According to r2SCAN meta-GGA, CdSn3Te4 in R-3m has an E_f of -0.30 eV/atom.
At the HSE06 hybrid DFT level, TiTa5NiPt in Pmm2 shows an E_f of -0.33 eV/atom.
At the DFT (PBEsol) level, LiFeS₂ in I4̄2d shows an E_f of -0.73 eV/atom.
At the DFT (PBEsol) level, Be₂AsN₃ in Cmc2₁ (remark: doubtful: two programs disagree under PBEsol) shows an E_f of -0.62 eV/atom.
At the LAK level, Ti2Pt2In in P4/mbm (remark: doubtful: it includes the strain energy of another functional's geometry) shows an E_f of -0.83 eV/atom.
At the PET-OMat-S (machine-learned potential) level, Sr₂Cu₂Al in R3̄m shows an E_f of -0.19 eV/atom.
According to DFT-LDA, MgGa2Te4 in P-42m (remark: doubtful: it includes the strain energy of another functional's geometry) has an E_f of -0.40 eV/atom.
According to r2SCAN meta-GGA, Ba4Al6O12Te in I-43m has an E_f of -3.29 eV/atom.